non-crystalline SiO2, one He atom by rev-vdW-DF2 on r2SCAN+rVV10 geometries (remark: not checked against measurements; a learned potential made the glass) -> permeation energy barrier ΔE_perm (top of the easiest pathway through the glass, with the free gas as zero), median value for 5 cells 0.22 eV, median Ea for diffusion (highest transition state on the easiest route through the glass vs. the most stable site, n = 5 cells) 0.27 eV
porous organosilicate glass (SiCOH) with a CH3:Si ratio of 2:3 (Si27C18O45H54 model), one triplet O2 molecule, one amorphous cell, at the diffusion path's bottleneck, nearest atom 2.66 Å from its center in the gas-free matrix, minimum penetrant–matrix distance O–H 2.69 Å by rev-vdW-DF2 on r2SCAN+rVV10 geometries (remark: not checked against measurements; the glass is a bond-switching model; the search can miss sites where the gas takes an electron or reacts; the top is approximate, as no saddle converged) -> bottleneck energy of the easiest permeation path through the glass, relative to the permeant in vacuum -0.11 eV, migration barrier from the lowest-energy site to the highest saddle point on the most favorable path through the glass 0.08 eV